Computed values

Task: estimate the r2SCAN+rVV10 result for cesium dysprosium yttrium selenide (Cs₃DyY₂Se₆) in C2/m.
Answer: electron effective mass along b 0.44 m₀, effective electron mass in the a direction 0.44 m₀ and electron effective mass perpendicular to the ab plane 0.57 m₀